{"formula": "bare W(110)", "case": "reaction C4H10N* + H2O → BuNH2 + OH* at a full inhibitor layer of butylamine (bound by BuNH2 → C4H10N* + ½ H2; 6.1 per nm²), 1.48 nm² cell", "xc": "optB88-vdW//r2SCAN+rVV10", "remark": "r2SCAN+rVV10 missed its lab check on layers' densities and losses", "activation barrier (from the adsorbed state) [eV]": 0.66, "transition-state energy (relative to the separated reactants) [eV]": 0.52, "reaction energy (from the separated reactants to the separated products) [eV]": 0.33}
{"formula": "bare Ru(0001)", "case": "reaction Ru(tmm)(CO)3 → C7H5O3Ru* + H* (by C-H scission; Ru(tmm)(CO)3 = tricarbonyl(trimethylenemethane)ruthenium) at a full inhibitor layer of CF3C2H4SH (bound by CF3C2H4SH → C3H4SF3* + ½ H2; 5.7 per nm²), less one molecule per cell,, 1.57 nm² cell", "xc": "r2SCAN+rVV10", "remark": "the inhibitors move aside, over an unknown barrier; the reference layer relaxed to a lower form", "reacting C-H distance at the transition state [Å]": 1.66, "reacting H-Ru distance at the transition state [Å]": 1.74, "reacting C-Ru distance at the transition state [Å]": 2.10}
{"formula": "clean TiN(100)", "case": "reaction Si2Cl6 → Si(SiCl3)Cl2* + Cl* at a full inhibitor layer of aniline (bound by aniline → C6H6N* + ½ H2; 4.5 per nm²), less one molecule per cell,, slab cell with a surface area of 1.78 nm²", "xc": "r2SCAN+rVV10", "remark": "not checked against measurements; from a constrained structure, not a true saddle; the top may be a constrained point on the way into the layer", "transition-state energy (relative to the separated reactants) [eV]": 0.19, "shift of the transition-state energy by the inhibitor (inhibited less uninhibited surface, each at its best site) [eV]": 3.13}
{"formula": "bare Cu(110)", "case": "reaction [C6H5N]H* + Hf(NMe2)4 → [C6H5N]Hf(NMe2)3* + HNMe2 (Hf(NMe2)4 = tetrakis(dimethylamido)hafnium) at a full inhibitor layer of aniline (bound by aniline → C6H6N* + ½ H2; 3.7 per nm²), 1.08 nm² cell", "xc": "r2SCAN+rVV10", "remark": "an unconfirmed saddle", "Bader charge of the reacting H atom at the transition state [e]": 0.48, "Bader charge of the reacting Hf atom at the transition state [e]": 2.47}
{"formula": "clean amorphous HfO₂", "case": "reaction [C6H6N]* + Ru(tmm)(CO)3 → [C6H6N]Ru(tmm)(CO)2* + CO (Ru(tmm)(CO)3 = tricarbonyl(trimethylenemethane)ruthenium) at a full inhibitor layer of aniline (bound by aniline → C6H6N* + H*; 1.7 per nm²), less one molecule per cell,, 1.19 nm² slab cell, gas phase at 10 Pa", "xc": "transition-state theory on ωB97M-V//r2SCAN+rVV10", "remark": "not checked against measurements; an unconfirmed saddle; one patch of a glass that a learned potential made; the reference layer relaxed to a lower form; with estimated vibrations", "log10 of the net rate per site in s⁻¹, ignoring competing reactions (150 °C)": -6.8, "log10 of the net rate per site in s⁻¹, ignoring competing reactions (250 °C)": -5.5, "log10 of the net rate per site in s⁻¹, ignoring competing reactions (350 °C)": -4.7}
{"formula": "a-SiO₂ with an OH site density of 4.1 sites/nm²", "case": "HfCl4 adsorbed on a full inhibitor layer of benzoic acid (bound by PhCOOH + OH* → C7H5O2* + H2O; 3.4 per nm²), slab cell with a surface area of 1.45 nm²", "xc": "transition-state theory on ωB97M-V//r2SCAN+rVV10", "remark": "not checked against measurements; one patch of a glass that a learned potential made; the slab has a lower form; with estimated vibrations", "Arrhenius activation energy of molecular desorption (250 °C) [eV]": 1.13, "log10 of the rate constant of molecular desorption in s⁻¹ (150 °C)": 4.5, "log10 of the rate constant of molecular desorption in s⁻¹ (250 °C)": 7.1, "log10 of the rate constant of molecular desorption in s⁻¹ (350 °C)": 8.8}
{"formula": "bare platinum(111)", "case": "reaction C6H9* + H2O → hexyne + OH* at a full inhibitor layer of 3-hexyne (bound by hexyne → C6H9* + ½ H2; 3.0 per nm²), slab cell with a surface area of 1.67 nm²", "xc": "r2SCAN+rVV10", "remark": "this method missed its lab check on layers' densities and losses", "activation barrier (from the adsorbed state) [eV]": 1.73, "transition-state energy (relative to the separated reactants) [eV]": 1.43, "reaction energy (from the separated reactants to the adsorbed products) [eV]": 0.46, "reaction energy (from the separated reactants to the separated products) [eV]": 2.62, "desorption energy of the gaseous product [eV]": 2.16}
{"formula": "β-Si3N4(0001) with 6.0 OH and 6.0 NH per nm², carrying the product of O-H* + RuCpEt(CO)2 → O-Ru(C5H5)(CO)2* + C2H6", "case": "H2 adsorbed, 1.50 nm² slab cell, gas phase at 10 Pa", "xc": "transition-state theory on r2SCAN+rVV10", "remark": "not checked against measurements; the slab has a lower form", "log10 of the equilibrium fractional coverage by the intact molecule, ignoring reactions (250 °C)": -7.8}